First-principles data

orthorhombic-I hafnium dioxide (Pbca, orthorhombic), free holes by HSE06 + spin-orbit coupling => S at carrier concentration 1e+18 cm⁻³ and T = 900 K 866 μV K⁻¹, S at carrier concentration 1e+19 cm⁻³ and T = 900 K 667 μV K⁻¹, S at carrier concentration 1e+20 cm⁻³ and T = 900 K 469 μV K⁻¹, S at carrier concentration 1e+21 cm⁻³ and T = 900 K 275 μV K⁻¹
orthorhombic FeAl₆ intermetallic (Cmcm, orthorhombic) by r²SCAN => resistivity at room temperature with current parallel to a 120 μΩ-cm, ρb(300 K) 26 μΩ-cm, c-axis resistivity at room temperature 38 μΩ-cm
orthorhombic C₃H₅NO₂SZn (P2₁2₁2₁, orthorhombic) by r2SCAN and r2SCAN+rVV10 => static dielectric constant ε0 5.5
Ag2Ga2TeSe3 (C2) by r²SCAN => powder SHG coefficient 57.8 pm/V, maximum second-order NLO coefficient d for co-polarized fundamental and SH waves 94.7 pm/V, Miller's rule coefficient Δ 0.148 pm/V